rhombohedral Tl₂CaGeCl₆ [R3̄] / r²SCAN+rVV10 / calculated lowest direct bandgap including spin-orbit interaction 3.55 eV
trigonal AgNbWO₆ [P3̄1c] / r2SCAN / calculated lowest direct bandgap including spin-orbit interaction 1.87 eV
trigonal RbTlHfBr₆ [P3̄1c] / r²SCAN+rVV10 / calculated lowest direct bandgap including spin-orbit interaction 3.45 eV
rhombohedral Bi₂HgPdO₆ [R3] / r2SCAN / calculated lowest direct bandgap including spin-orbit interaction 0.57 eV